[rVV10] SnBiSbTe4 (C2/m), sheet, 1 layer: electron effective mass = 0.10 mₑ
[r2SCAN+rVV10] BiSbSe2Te (R3m), isolated sheet, 2 monolayers: electron effective mass = 0.11 mₑ
[r²SCAN] Na3BS3 (sodium orthothioborate) (C2/c): electron effective mass = 1.60 mₑ
[DFT-LDA] MoSSe (Cm), sheet, 1 layer: electron effective mass = 0.51 mₑ